formula	symmetry	case	theory	remark	maximum zone-center phonon frequency (no LO-TO splitting) [cm^-1]
CaGa2P2O7	R32	on the lattice of CaGa2As2O7	r²SCAN	without LO-TO splitting	1018
Ag1 Cu1	I4₁/amd, No. 141	-	MACE-MPA-0 (machine-learned potential)	without LO-TO splitting	182
Au2 Cd3	R-3m, No. 166	-	r²SCAN	without LO-TO splitting	144
Ga4AlNSb4	R3m	-	PBEsol	without LO-TO splitting	582